Calculations on the P21/c monoclinic phase of Hf0.5Zr0.5O2 with La dopants on 6.25% of cation sites and Ta co-dopants on 6.25% (film constrained in plane to the (001) net of the polar phase, biaxially strained by -2%, own lowest-energy orientation, alloy modeled by one Hf14Zr14La2Ta2O64 SQS) with HSE06 on r2SCAN+rVV10 geometries (remark: not checked against measurements) yield a highest occupied state relative to that of the polar Pca2_1 film (anion alignment) of -0.08 eV and an anion-aligned conduction band edge, with the polar Pca21 film's conduction band edge as zero of -0.18 eV.
Calculations on magnesium-doped tetragonal HfO2 (space group P42/nmc) with Mg on 6.25% of its cation sites and compensating vacancies on 3.12% of its O sites (film constrained in plane to the (111) net of the polar phase, biaxially strained by 0%, own lowest-energy orientation, alloy modeled by one Hf30Mg2O62 SQS) with HSE06 on r2SCAN+rVV10 geometries (remark: not checked against measurements; the tetragonal cell is distorted, and is tetragonal only on average) yield a highest occupied state relative to that of the polar Pca2_1 film (anion alignment) of -0.10 eV and an anion-aligned conduction band edge, with the polar Pca21 film's conduction band edge as zero of 0.47 eV.
Calculations on Y,Nb co-doped antipolar orthorhombic Pbca ZrO2 with 6.25% Y and 6.25% Nb on the cation sites (film constrained in plane to the (001) net of the polar phase, biaxially strained by +2%, own lowest-energy orientation, alloy modeled by one Zr28Y2Nb2O64 SQS) with HSE06 on r2SCAN+rVV10 geometries (remark: not checked against measurements) yield a highest occupied state relative to that of the polar Pca2_1 film (anion alignment) of -0.08 eV and an anion-aligned conduction band edge, with the polar Pca21 film's conduction band edge as zero of -0.16 eV.